{"formula": "Hf0.5Zr0.5O2 on SiO2/Si(001)", "case": "interstitial H (charge -1; 4.4 Å into the amorphous Hf0.5Zr0.5O2 from the SiO2/Hf0.5Zr0.5O2 interface nearest the channel's lower face; nearest its centre are H at 0.0 Å, Hf at 2.0 Å and Hf at 2.1 Å) in a stack", "xc": "PBEsol on HSE06 geometries", "remark": "atoms' shifts narrowly missed their lab check; one small model of the interface; includes a wider rearrangement of the stack", "defect-induced initial-state Zr 3d core-level shift for one atom 3.6 Å from the defect center [eV]": -0.05, "defect-induced initial-state O 1s core-level shift for one atom 3.7 Å from the defect center [eV]": -0.07, "defect-induced initial-state O 1s core-level shift for one atom 4.0 Å from the defect center [eV]": -0.07}